Simulation summary

r2SCAN predicts that Ge substituting for Sb in Ga2SbS4 [I4/m, #87] (1/4 substitution) has a lattice parameter a of 7.378 Å, a lattice parameter c of 6.080 Å, an average distance from the dopant site to its 4 nearest neighbors of 2.709 Å and a ΔV_atom/V_atom of -0.638 %.
r2SCAN gives Ta3B2As [P6_3/mmc, #194] a lattice parameter a of 3.348 Å and a lattice parameter c of 17.11 Å.
r2SCAN predicts that Mn substituting for Ti (3-fold site) in Hf2Ti3N4 [P-3m1, #164] (1/12 substitution) has a lattice parameter a of 3.096 Å, a lattice parameter c of 12.40 Å, an average distance from the dopant site to its 3 nearest neighbors of 2.183 Å and a ΔV_atom/V_atom of -0.246 %.
PBEsol gives Sc substituting for Gd in hexagonal gadolinium sesquioxide (1/12 substitution) a lattice parameter a of 3.679 Å, a lattice parameter c of 5.831 Å, an average distance from the dopant site to its 7 nearest neighbors of 2.353 Å and a ΔV_atom/V_atom of -1.297 %.
r2SCAN predicts that Fr2ScInCl6 [Fm-3m] has a lattice parameter a of 11.04 Å.
r2SCAN gives Al substituting for Ga (4-fold site) in SrFeGa4 [Pmma] (1 in 16) a lattice parameter a of 7.782 Å, a lattice parameter b of 3.958 Å, a lattice parameter c of 7.408 Å and a ΔV_atom/V_atom of -0.192 %.
r2SCAN gives MnCr2TaO8 [Cmmm, #65] (remark: not the ground state) a lattice parameter a of 6.373 Å, a lattice parameter b of 6.432 Å, a lattice parameter c of 5.912 Å, a mass density of 6.413 g/cc, an avg. NN distance r_NN of 1.922 Å and a shortest interatomic distance of 1.911 Å.
r2SCAN gives Ba3Ti2SnO9 [P-3m1, #164] a lattice parameter a of 5.718 Å and a lattice parameter c of 7.005 Å.
r2SCAN predicts that Ca substituting for Y in hexagonal Laves phase YOs2 (Ca doping level: 8.33%) has a lattice parameter a of 5.272 Å, a lattice parameter c of 8.911 Å, an average distance from the dopant site to its 16 nearest neighbors of 3.161 Å and a ΔV_atom/V_atom of -0.038 %.
r2SCAN predicts that CaCuO2 [P4/mmm] has a lattice parameter a of 3.843 Å, a lattice parameter c of 3.172 Å, a mass density of 4.808 g/cc, an avg. NN distance r_NN of 2.064 Å and an average distance d_avg from Cu to the 4 nearest atoms of 1.921 Å. Measurements on it find a = 3.85, c = 3.16 Å (tetragonal).
r2SCAN gives Os substituting for Fe in Ba3RuFe2O9 [P-3m1, #164] (1/4 substitution) a lattice parameter a of 5.689 Å, a lattice parameter c of 6.988 Å, an average distance from the dopant site to its 6 nearest neighbors of 1.956 Å and a ΔV_atom/V_atom of 2.701 %.
r2SCAN predicts that La2TeH4 [R-3m, #166] has a lattice parameter a of 4.124 Å and a lattice parameter c of 23.91 Å.